Calculated properties

G0W0@r2SCAN + r2SCAN relaxation energies gives the point defect Zr_La in rhombohedral LAO (remark: less sure for a partly filled d or f shell; r2SCAN misplaces the host's 4f levels; a charge may not be stable; the host's gap may be too narrow; a doubtful quasiparticle; not converged with the cell's size; not checked against measurements) a transition level above valence band (0/-1) of 5.72 eV. DD-RSH-CAM gives the point defect Br_O in ordered Hf0.5Zr0.5O2 (space group P21) (ordered alloy, 2a site coordinated by 2 Zr, 1 Hf and 1 O at an average distance of 2.21 Å) (remark: the carriers may be the host's own; a charge may not be stable; this method missed its lab check) a transition level above valence band (+1/0) of 5.66 eV, a transition level below conduction band (+1/0) of 1.06 eV, a transition level above valence band (0/-1) of 5.69 eV and a transition level below conduction band (0/-1) of 1.03 eV. DD-PBE0 on r2SCAN geometries predicts that an Mo atom added to borophosphosilicate glass (3 B : 2 P : 14 Si) (mean of per-cell minimum-energy sites) (remark: not checked against measurements; the glass is a bond-switching model; an electronic state is unsure; this method may prefer other sites) has a transition level above valence band (+1/0) of 6.23 eV. HSE predicts that the point defect Mn_Ti in rhombohedral BTO (remark: not converged with the cell's size; less sure for a partly filled d or f shell; a charge may not be stable; the host's gap is unsure; this method missed its lab check) has a transition level above valence band (+3/+2) of 0.20 eV and a transition level below conduction band (+3/+2) of 3.96 eV. G0W0@r2SCAN + r2SCAN+rVV10 relaxation energies gives the point defect Be_Mo in 2H-molybdenum ditelluride (remark: not converged with the cell's size; a charge may not be stable; not checked against measurements) a transition level above valence band (0/-1) of 0.56 eV. PBEsol on r2SCAN geometries predicts that an extra Y atom in amorphous SiO2 with one OH group to six Si (mean over cells' lowest sites) (remark: not checked against measurements; the glass is a bond-switching model) has a transition level above valence band (+3/+1) of 1.46 eV and a transition level above valence band (+1/0) of 4.94 eV. r²SCAN predicts that Ni_i in a-SiOCN:H (11% H) (mean of per-cell minimum-energy sites) (remark: not checked against measurements; the glass is a bond-switching model) has a transition level above valence band (+2/+1) of 0.54 eV, a transition level above valence band (+1/0) of 1.21 eV and a transition level above valence band (0/-1) of 3.65 eV. DD-RSH-CAM gives the point defect Re_Be in bromellite (beryllia) (remark: spin-orbit coupling matters here, and is left out; less sure for a partly filled d or f shell; an unsure finite-size correction; the carriers may be the host's own; a charge may not be stable; the host's gap may be too wide) a transition level above valence band (+5/+4) of 0.60 eV and a transition level below conduction band (+5/+4) of 11.07 eV. HISS predicts that the (Te_Si–Sb_Si) defect complex in silicon-I (N↑ − N↓ equivalent to 0 μB at q = +1 and 1 μB at q = 0) (remark: it has rearranged away from the named sites; depends on the cell's size; this method missed its lab check) has a transition level above valence band (+1/0) of 1.35 eV and a transition level below conduction band (+1/0) of 0.07 eV. HSE predicts that interstitial Mo in MgZnO2 (space group Pmc21) (an ordered alloy) (remark: a lower state may be missing; the guest may have taken a host atom's site; less sure for a partly filled d or f shell; a charge may not be stable; the host's gap may be too narrow; this method missed its lab check) has a transition level above valence band (+4/+3) of 1.92 eV and a transition level below conduction band (+4/+3) of 1.94 eV. DD-RSH-CAM predicts that the point defect Cu_In in cubic ordered In0.25Al0.75P (space group P-43m) (alloy with ordered site occupancies) (remark: less sure for a partly filled d or f shell; this method missed its lab check) has a transition level above valence band (0/-1) of 0.45 eV, a transition level below conduction band (0/-1) of 2.10 eV, a transition level above valence band (-1/-2) of 1.86 eV and a transition level below conduction band (-1/-2) of 0.69 eV. HSE gives Cr adatom on free-standing phosphorene (remark: the same atoms are lower as another defect; such values missed their lab check) a transition level above valence band (+1/0) of 0.93 eV, a transition level below conduction band (+1/0) of 0.67 eV and a transition level relative to the vacuum level (+1/0) of -4.53 eV. HISS gives the (V_Ga–Zr_Ga) defect complex in β-gallium(III) oxide (first Ga site 4-coordinate by O, mean 1.84 Å, second Ga site 4-coordinate by O, mean 1.84 Å, spin-only moments 1 μB (charge -1) and 0 μB (charge -2), charge -1 in a higher-lying local minimum) (remark: it has rearranged away from the named sites; one charge is never the lowest (negative U); this method missed its lab check) a transition level above valence band (-1/-2) of 2.13 eV and a transition level below conduction band (-1/-2) of 3.26 eV. r2SCAN with HSE06 band edges predicts that the point defect Ti_Ga in cubic ordered Ga0.875Al0.125As (space group F-43m) (ordered-alloy host, Wyckoff position 24g, coordinated by 4 As atoms (mean bond length 2.46 Å)) (remark: spin-orbit coupling matters here, and is left out; less sure for a partly filled d or f shell; this method missed its lab check) has a transition level above valence band (+1/0) of 0.60 eV, a transition level below conduction band (+1/0) of 0.89 eV, a transition level above valence band (0/-1) of 1.27 eV and a transition level below conduction band (0/-1) of 0.21 eV. r²SCAN predicts that the (Ti_Mg–F_O) defect complex in cubic MgO (magnesia) (space group Fm-3m) (lowest-energy configuration for each charge state) (remark: the pair may not be bound; not checked against measurements) has a transition level above valence band (+2/+1) of 3.52 eV, a pressure coefficient of the transition level's height above the valence band (+2/+1) of -5 meV/GPa and a pressure coefficient of the transition level's depth below the conduction band (+2/+1) of 66 meV/GPa. r2SCAN with HSE06 band edges gives the point defect B_i in tetragonal ordered In0.5Al0.5P (space group P-4m2) (remark: a charge may not be stable; a lower state may be missing) a transition level above valence band (-1/-2) of 2.16 eV and a transition level below conduction band (-1/-2) of 0.10 eV. r²SCAN predicts that the (V_Si–B_C) defect complex in 4H-silicon carbide (hexagonal Si site plus cubic (k) C site, M(q = +3) = 0 μ_B, M(q = +2) = 1 μ_B) (remark: it has rearranged away from the named sites; the spin is unsure; may be a broken-symmetry spin state; one charge is never the lowest (negative U); this method missed its lab check) has a transition level above valence band (+3/+2) of 0.24 eV and a transition level below conduction band (+3/+2) of 2.36 eV. G0W0@r2SCAN + r2SCAN relaxation energies gives the point defect Li_Si in zircon (ZrSiO4) (remark: the host's gap may be too narrow; the carriers probably lie mostly on the host's atoms; not converged with the cell's size; not checked against measurements) a transition level above valence band (+2/+1) of 1.28 eV and a transition level above valence band (+1/0) of 2.38 eV. r²SCAN predicts that the point defect In_Hf in polar orthorhombic hafnia (space group Pca21) (N↑ − N↓ equivalent to 1 μB at q = 0 and 0 μB at q = -1) (remark: the same atoms are lower as another defect; the host itself traps this carrier about as well; this method missed its lab check) has a transition level above valence band (0/-1) of 0.03 eV and a transition level below conduction band (0/-1) of 4.90 eV. DD-RSH-CAM predicts that the point defect Ba_Sn in inverse spinel zinc orthostannate (space group P4122) (remark: the carriers may be the host's own; a charge may not be stable; the host's gap may be too wide) has a transition level above valence band (+4/+3) of 1.10 eV, a transition level below conduction band (+4/+3) of 3.68 eV, a transition level above valence band (+3/+2) of 1.58 eV, a transition level below conduction band (+3/+2) of 3.20 eV, a transition level above valence band (+2/0) of 1.93 eV and a transition level below conduction band (+2/0) of 2.84 eV. HSE predicts that Br adatom on free-standing monolayer 2H-MoSe2 (remark: a charge is only barely stable; such values missed their lab check) has a transition level above valence band (+1/0) of 0.08 eV, a transition level below conduction band (+1/0) of 1.89 eV and a transition level relative to the vacuum level (+1/0) of -5.64 eV. HSE predicts that the point defect Re_Zn in wurtzite zinc(II) oxide (space group P63mc) (N↑ − N↓ equivalent to 1 μB at q = +4 and 2 μB at q = +3) (remark: an unsure charge correction) has a transition level above valence band (+4/+3) of 0.09 eV and a transition level below conduction band (+4/+3) of 2.45 eV. HISS predicts that the point defect Se_Zn in sphalerite zinc(II) selenide (N↑ − N↓ equivalent to 0 μB at q = 0 and 1 μB at q = -1) (remark: this method missed its lab check) has a transition level above valence band (0/-1) of 2.05 eV and a transition level below conduction band (0/-1) of 0.81 eV. HSE predicts that Ni_Mo with an adjacent S vacancy in freestanding single-layer 2H-MoS2 (remark: such values missed their lab check) has a transition level above valence band (+1/0) of 0.35 eV, a transition level below conduction band (+1/0) of 1.87 eV, a transition level relative to the vacuum level (+1/0) of -6.02 eV, a transition level above valence band (0/-1) of 1.57 eV, a transition level below conduction band (0/-1) of 0.65 eV and a transition level relative to the vacuum level (0/-1) of -4.80 eV.